PF3 adsorbed on Ni-terminated δ-Ni2Si(100) (axes b < a < c) precovered with 15.3 Si per nm² (1.05 nm² cell) was studied in r2SCAN+rVV10//rev-vdW-DF2 (remark: the same calculation in rev-vdW-DF2 missed its lab check on clean surfaces; it binds differently on the clean surface), where its change in E_ads with respect to the pristine surface (positive = less strongly bound) equals 1.62 eV. Re replacing Al in AlN (aluminum nitride) (charge +4, atom: N with 1 Re at 1.83 Å and 3 Al at 2.07 to 2.08 Å, 1.8 Å from the defect) was studied in r2SCAN ΔSCF (remark: such values missed their lab check), where its N 1s core-level binding energy shift from the defect-free crystal equals 3.90 eV, its N 1s BE shift due to initial-state effects, relative to the perfect lattice equals 4.73 eV and its screening contribution to the N 1s binding-energy shift with respect to the pristine crystal equals -0.83 eV. Within RPBE on r2SCAN geometries, vacancy-mediated migration of Mg in ScAl (Pm-3m, #221) (at a Sc lattice site with a paired Sc vacancy, rich limits bounded by the pure elements or by spontaneously forming vacancies, no competing compounds included) (remark: the same calculation in r2SCAN missed its lab check; the whole cell distorts, so it may depend on the cell's size; an upper bound; diffusion in real samples may be far faster) is found to have an activation energy of diffusion with equilibrium vacancies, Sc-rich of 2.39 eV and an activation energy of diffusion with equilibrium vacancies, Al-rich of 1.52 eV. The band of the rock of AsH2 bonded to Si (one mode per cell) at the reacting site after the step AsH3(g) → AsH2* + H* (at the two atoms of one dimer (bare Si and bare Si)) on clean Si0.25Ge0.75(001)-2×1 (2.5 nm² cell) was studied in PBEsol (remark: not checked against measurements; the product may have lower forms), where its integrated IR absorption intensity per cell, polarised along the surface normal equals 1.7 km/mol. La replacing Zr neighboring Ti replacing Hf in ordered Hf0.5Zr0.5O2 (Pc, #7) (polar orthorhombic phase, Hf and Zr in alternate (001) planes, charge 0, spin 1/2, about C1 symmetry, nucleus: Ti with 7 O at 1.82 to 2.59 Å, part of the defect, 2.59 Å from the atom with the most spin) was studied in DD-PBE0 on HSE06 geometries (remark: a lower, rearranged state exists), where its ∫(ρ↑ − ρ↓) dV over the atom's Voronoi cell equals -0.024 electrons. Within harmonic transition-state theory on r2SCAN+rVV10//rev-vdW-DF2, the reaction Al(CH3)2Cl* → Al(CH3)Cl* + CH3* on Al-terminated Al3Ti(110) precovered with 6.4 I per nm² (1.4 nm² cell) (remark: the same calculation in rev-vdW-DF2 missed its lab check on clean surfaces' barriers; the surface itself rearranges; the layer rearranges into a lower form than its reference; an adsorbed state may be short-lived; the layer has a lower arrangement that the search missed; the barrier may be too high, as the path starts above the reactants' lowest state; counts from the reactant's rearranged layer; the top may be too high, as its layer is in a higher form than the reactant's; DFT didn't follow the whole path; may be too fast, as any rise to the separated fragments isn't counted) is found to have a base-10 logarithm of the forward reaction rate constant in s⁻¹ at 200 °C of -8.9, a base-10 logarithm of the forward reaction rate constant in s⁻¹ at 300 °C of -5.4 and a base-10 logarithm of the forward reaction rate constant in s⁻¹ at 400 °C of -3.0. Within ωB97X-D3(BJ), the association complex formed by GeH2Cl2 and AlH3 in the gas phase before they exchange ligands to yield GeH3Cl and AlH2Cl (2S+1 = 1) is found to have a r_Al–Cl (bond formed during the reaction) of 2.46 Å and an Al-Cl MBO (bond formed on reaction) of 0.41. Within r2SCAN, a single additional Ti atom in IrSi (iridium monosilicide) (Pnma, #62) (on an Ir site, having kicked out the Ir atom) is found to have a Ti Bader charge of 1.61 e, a local magnetic moment on Ti of 0 Bohr magnetons, a relaxation volume of 23.2 Å3, a shortest titanium-iridium distance of 2.55 Å and a shortest titanium-silicon distance of 2.62 Å. Ru(dmbd)(CO)3 adsorbed on Al-terminated RuAl(100) precovered with 1.9 CH3CH(CH2)CH3 per nm² (1.61 nm² cell, dmbd: 2,3-dimethylbutadiene) was studied in optB88-vdW//rev-vdW-DF2 (remark: the same calculation in rev-vdW-DF2 missed its lab check on clean surfaces), where its chemisorption or physisorption energy (negative if bound) equals -1.73 eV and its change in E_ads with respect to the pristine surface (positive = less strongly bound) equals -0.29 eV. An In atom (with a share of the trapped electrons; neighbours O at 2.11, 2.11, 2.21, 2.45 and 2.50 Å; nearest metal Ga at 3.05 Å; 3.49 Å from the defect) at interstitial H (charge -1; as a hydroxyl; nearest metals Ga at 2.5 Å, In at 2.7 Å, In at 2.9 Å, In at 2.9 Å and In at 3.0 Å) in amorphous In-Ga-Zn oxide (In:Ga:Zn = 3:2:1) was studied in HSE06 ΔSCF on r2SCAN geometries (remark: not checked against measurements; a learned potential made the glass; it may ionize in a larger cell; metals trap two of the electrons, and in HSE06 such forms are almost never as stable as charge +1; includes a lasting rearrangement of the glass; without the cell's charged background, about 0.2 eV higher per unit of positive charge), where its ΔEB(In 3d) with respect to the pristine-film In average equals -0.60 eV. Within transition-state theory on RPBE//r2SCAN+rVV10, the reaction SiH3CH3(g) → SiH2CH3* + H* (dissociative adsorption; SiH2CH3 goes to the P atom and H to the Ge atom) at the two atoms of one dimer (bare Ge and bare P) on clean germanium (001) surface with a 2×1 reconstruction (2.56 nm² supercell) (remark: r2SCAN+rVV10 missed its lab check on barriers) is found to have a log₁₀ of the rate of crossing the barrier from the gas, per free site, in s⁻¹, at p = 1 Torr and T = 300 °C of -4.0, a log₁₀ of the rate of crossing the barrier from the gas, per free site, in s⁻¹, at p = 1 Torr and T = 400 °C of -3.2 and a log₁₀ of the rate of crossing the barrier from the gas, per free site, in s⁻¹, at p = 1 Torr and T = 500 °C of -2.6. Within r2SCAN, an In atom (bonded to 6 O; 2.58 Å from the defect) at interstitial H (charge -1; as a hydroxyl; nearest metals Ga at 2.4 Å, In at 2.5 Å, In at 2.6 Å, In at 2.6 Å and In at 2.9 Å) in a-InGaO (In:Ga = 2:1) (remark: such values missed their lab check, which had only other elements; a learned potential made the glass; it may ionize in a larger cell; metals trap two of the electrons, and in HSE06 such forms are almost never as stable as charge +1) is found to have an indium-115 quadrupolar coupling C_Q of 129 MHz and an asymmetry ηQ of the quadrupole coupling tensor of 0.56. Within LAK on r2SCAN geometries, an O atom (bonded to 2 In, 1 Ga and 1 Zn at 1.88 to 2.38 Å) in amorphous In-Ga-Zn oxide (In:Ga:Zn = 2:1:3) (defect-free, quenched sample 7) (remark: such values missed their lab check; a learned potential made the glass) is found to have a NQCC C_Q for ¹⁷O of 2.18 MHz. Ge replacing Zr neighboring F in an interstitial position in monoclinic zirconia (P2_1/c, #14) (charge 0, spin 1/2, about C1 symmetry, nucleus: Zr with 7 O at 2.08 to 2.36 Å and 1 F at 2.15 Å, 2.21 Å from the atom with the most spin) was studied in DD-PBE0 on HSE06 geometries (remark: a lower, rearranged state exists; the isotropic part lacks core polarization), where its b(⁹¹Zr) (axial hf coupling, A∥ = a + 2b) equals 0.72 MHz. Ar migration along the Σ5 (210)[001] symmetric tilt grain boundary in fcc Rh was studied in r2SCAN (remark: this method missed its lab check; may depend on the cell's width), where its Ar interstitial(cy) migration barrier along [1-20] equals 1.39 eV. Within RPBE//rev-vdW-DF2, CH3NCCH2* dissociation to CH3N* + CH2C* on Ni2Al3(10-11)-Al (remark: the barrier may be far too high, as the path may not begin at the reactant's lowest pose) is found to have an activation energy (Ea) relative to the adsorbed reactant state of 1.72 eV and a TS energy vs. gas-phase reactant of -0.60 eV.